First-principles data

Formula, Symmetry, Case, Functional, Remark, Result
HfZrO4, Pc, "La on Hf's site next to a vacancy of O, polar orthorhombic phase, Hf and Zr in alternate (001) planes, charge 0, spin 1/2, on the O site with 2 Hf and 1 Zr at a mean 2.11 Å, about C1 symmetry, nucleus: Zr with 6 O at 2.04 to 2.23 Å, with the most spin", HSE, the isotropic part is numerically unsure by about 3 MHz; the isotropic part lacks core polarization, isotropic hyperfine parameter a for zirconium-91 -97.5 MHz
the aqueous equilibrium [Ga(C2H8N2)2(H2O)2]³⁺ + C2H8N2 ⇌ [Ga(C2H8N2)3]³⁺ + 2 H2O, -, "ligand, in any protonation state: ethylenediamine", ωB97M-V/SMD//B3LYP-D4 with no outer waters, this method missed its lab check; the method's mean absolute error on like measurements is 9.3 log units, log10 of the association constant at 25 °C 14.3; standard reaction free energy ΔG° at 25 °C -81.7 kJ/mol
Mo-site-doped 2H-MoSe2 (P63/mmc) with an atomic ratio Tc/(Mo + Tc) of 4.17% (6.7×10²⁰ cm⁻³), -, "bulk layered host, neutral dopants in periodic supercell geometry, lattice held at undoped r2SCAN+rVV10 values, site sym. mm2, w/o SOC", r²SCAN on r²SCAN+rVV10 geometries, "not checked against measurements; another form is close in energy, and other methods may prefer it", Tc contribution to the conduction band minimum 8.2 %; minority-minus-majority spin splitting of the conduction band minimum (CBM) -0.058 eV
"7.6×10²⁰ cm⁻³ Pb-doped SiC (polytype 3C, F-43m, C-site dopant fraction 1.56%)", -, "periodic neutral impurities, r2SCAN lattice of the undoped host, spin-orbit coupling neglected", LAK on r²SCAN geometries, the same calculation in HSE06 missed its lab check; other states lie between the host-like edges, theoretical Δ(EC − EV) on doping for the host-like band edges 0.075 eV
cubic diamond (carbon), -, "complex of substitutional N and substitutional As, charge +1, spin 1/2, about Cs symmetry, nucleus: C with 4 C at 1.53 to 1.54 Å, 3.71 Å from the atom with the most spin, mean of 2 alike", PBEsol on HSE06 geometries, -, ¹³C Fermi contact term a 14.2 MHz; ¹³C anisotropic hyperfine parameter b (A∥ = a + 2b) 1.28 MHz; ∫(ρ↑ − ρ↓) dV over the atom's Voronoi cell 0.011 electrons
tantalum(IV) carbide, Fm-3m, "one S atom captured by the C monovacancy, S neighboring 6 Ta and 12 C, vacancy creation included, reference states: S2(g) for added S, elemental carbon for removed C", RPBE on rescaled r²SCAN geometries, not checked against measurements, solution energy without ZPE correction 1.41 eV; E_sol incl. r2SCAN ZPE 1.46 eV
standard-density a-SiO2 network prepared by the bond-switch technique, -, "one Xe atom, guest in the most stable position of one cell, its centre 3.22 Å from the nearest atom of the empty glass, nearest guest–host pair Xe–O at 3.28 Å", r²SCAN on r²SCAN+rVV10 geometries, not checked against measurements; the glass is a bond-switching model, "binding energy of the dissolved species in the host (free gas as zero, negative if bound) 0.00 eV"
bixbyite yttrium sesquioxide, -, "complex of a Si-on-Y substitution and a Hf-on-Y substitution, charge 0, C1 symmetry, local vibrational mode: the 3rd highest of 3", r²SCAN, -, fractional contribution to the kinetic energy of the mode from one oxygen atom located 1.71 Å from the defect silicon 0.40; kinetic energy distribution (KED) fraction for the more strongly contributing of 2 O atoms located 1.70 Å from the defect Si 0.24; fraction of the mode's kinetic energy localized on the defect's Si atom 0.21; mode kinetic energy fraction on O at 1.70 Å from the defect Si atom (lower value of 2 such neighbors) 0.06; tilt of the defect Si atom's oscillation direction away from ⟨110⟩ 20 deg
adsorbate-free cubic-phase TaN(100) with structural distortion, -, "Si atom (bonded to O and 3 C) of intact adsorbed SiMe3(OMe), areal coverage of 0.65 per square nanometer", r²SCAN ΔSCF on r²SCAN+rVV10 geometries, "its lab check passed, but had no case like this; the thin slab distorts; the surface is metastable, as it has a lower form; the slab is probably too thin, so it may be 0.4 eV off; at best metastable, as a reacted form is lower; the hole is probably overscreened in this small cell", "EB(Si 2p3/2) (EF = 0, calibrated to one experimental line) 102.87 eV"
β-gallium sesquioxide, -, "Se-on-O substitution, on O bonded to 3 Ga at 1.91 Å on average, magnetization 1 μB per cell at charge +1 and 0 μB per cell at charge 0", r²SCAN, one charge is never the lowest (negative U); this method missed its lab check, (+/0) thermodynamic transition level above the valence band edge 0.72 eV; (+/0) thermodynamic transition level below the conduction band edge 2.30 eV
reaction Mo(CH2CHCH2)Cp(CO)2* + H* → Mo(CH2CHCH2)(CO)2* + CpH* on Mo(321), -, -, harmonic transition-state theory on rev-vdW-DF2, "this method missed its lab check on barriers; an adsorbate's ring lies on the surface, and has nearly left its metal; the barrier may be far too high, as the path may not begin at the reactant's lowest pose; only an estimate, as no saddle converged", log10 of the forward rate constant in site⁻¹ s⁻¹ at 200 °C and unit coverages 0.8; log10 of the forward rate constant in site⁻¹ s⁻¹ at 300 °C and unit coverages 3.0; log10 of the forward rate constant in site⁻¹ s⁻¹ at 400 °C and unit coverages 4.5
gold dialuminide, Fm-3m, "free-standing (110) slab, 0.21 nm thick,, 1 atom thick, at 300 K, current in the [001] direction", PBEsol on rescaled r²SCAN geometries, not checked against measurements, ballistic electrical conductance per unit transverse length 3.64 G₀/nm; ballistic conductance per unit cross-sectional area 1.33 ×10¹⁵ S/m²; ballistic conductance per unit area relative to bulk 1.79; conductivity normalised by its bulk value at the same constant τ 1.29
2H-MoS2, P63/mmc, "C on S's site next to W on Mo's site, 2H polytype, at the measured lattice, charge 0, atom: W with 1 C at 2.02 Å and 5 S at 2.40 to 2.44 Å, part of the defect", r²SCAN, -, W Bader charge q (ground state) 1.48 e
gaseous MoEtCl3, -, name: trichloro(ethyl)molybdenum, G0W0@ωB97X-D3(BJ)//ωB97X-D3(BJ), not checked against measurements, "electron binding energy of occupied level 7, numbered downward from the highest with degenerate levels taken together 12.5 eV; electron binding energy of occupied level 8, numbered downward from the highest with degenerate levels taken together 12.9 eV; electron binding energy of occupied level 9, numbered downward from the highest with degenerate levels taken together 13.2 eV; electron binding energy of occupied level 10, numbered downward from the highest with degenerate levels taken together 13.3 eV; electron binding energy of occupied level 11, numbered downward from the highest with degenerate levels taken together 13.6 eV; electron binding energy of occupied level 12, numbered downward from the highest with degenerate levels taken together 13.9 eV"
"NH2/NH-terminated amorphous Si3N4 (4.3 NH2/nm², 4.3 NH/nm²)", -, "band of the antisymmetric Si-C stretch of CH3 bonded to Si (mixed with the antisymmetric Si-N stretch of N bonded to three Si; the higher in wavenumber of 2 such; one mode per cell) at the reacting site after the step N-H* + SiMe3(NMe2) → N-SiMe3* + HNMe2, A_cell = 1.2 nm²", r²SCAN+rVV10, "not checked against measurements; one small patch, and a learned potential made the glass; the product may have lower forms; less sure, as it couples to atoms that were held", IR intensity per cell with the field normal to the surface 0.5 km/mol
cyclopentadienyl adsorbates on iridium (100), -, lateral cell area: 1.19 nm², rev-vdW-DF2, not checked against measurements, "average formation energy per adsorbate with respect to CH4 and H2 gases, 0.8 adsorbates/nm² 2.88 eV; average formation energy per adsorbate with respect to CH4 and H2 gases, 1.7 adsorbates/nm² 2.94 eV; average formation energy per adsorbate with respect to CH4 and H2 gases, 2.5 adsorbates/nm² 3.06 eV; average formation energy per adsorbate with respect to CH4 and H2 gases, 3.4 adsorbates/nm² 3.12 eV"
wurtzite aluminium nitride, P6_3mc, "complex of a Zr-on-Al substitution and an Y-on-Al substitution, charge -1, spin 1, about Cs symmetry, nucleus: Al with 4 N at 1.83 to 1.90 Å, 3.2 Å from the atom with the most spin, mean of 2 alike", DD-PBE0 on HSE06 geometries, "sensitive to the k-mesh; the sign means little, as η is near 1", ²⁷Al CQ -3.14 MHz
bare a-HfO2, -, "ligand transfer O* + BBr3 → O-BBr2* + Br*, which hands Br to a top Hf atom (originally bonded to 5 O), A = 1.19 nm² per surface cell", r²SCAN+rVV10, not checked against measurements; no saddle was found; one patch of a glass that a learned potential made; the barrier from the intact adsorbed state is unknown, barrier height measured from the initial state of the reaction path 0.00 eV
amorphous InGaZnO_x (In/Ga/Zn molar ratio 1/3/6), -, "Zn atom (bonded to 4 O; 3.05 Å from the defect) at interstitial H (charge -1; as H on metal; nearest metals Zn at 1.7 Å, Zn at 1.7 Å, Zn at 3.1 Å, Zn at 3.1 Å and Zn at 3.3 Å)", r²SCAN, "not checked against measurements; a learned potential made the glass; usually not the lowest form at this charge; without the cell's charged background, about 0.2 eV higher per unit of positive charge; with the core hole its sign may differ", "Zn 1s BE shift (initial state only) vs. mean Zn BE of the defect-free film -0.26 eV; initial-state contribution to the Zn 1s binding energy shift, referenced to the same atom with no defect present 0.17 eV"
cassiterite (tin(IV) oxide), -, "complex of a Sn vacancy and a Ta-on-Sn substitution, charge -2, spin 1/2, about C1 symmetry, nucleus: O with 2 Sn at 2.07 to 2.10 Å, with the most spin", r²SCAN on HSE06 geometries, -, CQ(¹⁷O) -12.9 MHz; ∫(ρ↑ − ρ↓) dV over the atom's Voronoi cell 0.845 electrons
clean Ru(0001) surface, -, "C atom (bonded to H and 2 C, and to Ru of the surface; one of 4 alike) of intact adsorbed CpH, areal coverage of 0.99 per square nanometer", r²SCAN ΔSCF on r²SCAN+rVV10 geometries, "its lab check passed, but had no case like this", "EB(C 1s) (EF = 0, calibrated to one experimental line) 283.99 eV"
tetragonal barium metatitanate, -, "B-on-O substitution, lattice site of multiplicity 1 and Wyckoff letter b, bonded to 2 Ti, bond lengths averaging 2.05 Å", DD-RSH-CAM, the perfect host is probably unstable at 0 K; not converged with the cell's size; a charge may not be stable, (3+/2−) thermodynamic transition level below the conduction band edge 0.34 eV; (2−/3−) thermodynamic transition level below the conduction band edge 0.19 eV
Si dangling bond (backed by two Si and one Ge) with added H near the interface of nitrided SiO2 on Si0.75Ge0.25(110) strained to Si, -, 1.0 angstroms inside the Si0.75Ge0.25 from interface 2, r²SCAN, one site in one model; a lower structure may be missing; the same calculation in HSE06 missed its lab check, "binding energy of H relative to a free H atom (positive if bound), charge state 0 before and after binding 3.43 eV; binding energy (BE) relative to gas-phase atomic H (EF − E_VBM = 0 in Si0.75Ge0.25, positive means bound) 3.43 eV; energy released on binding a free H atom with the Fermi level in the middle of the Si0.75Ge0.25 band gap 3.43 eV; hydrogen binding energy referenced to the isolated atom in the n-type limit (Fermi energy at the CBM of Si0.75Ge0.25, positive if favorable) 3.31 eV"
Hf(HCl)Cp(NH) adsorbed on Hf/N-terminated HfN(100), -, -, rev-vdW-DF2, "some starts fell apart, so it may be short-lived", r(Hf–Cl) within the adsorbate 2.59 Å; r(Cl–H) within the adsorbate 1.41 Å; r(Hf–N) within the adsorbate 2.03 Å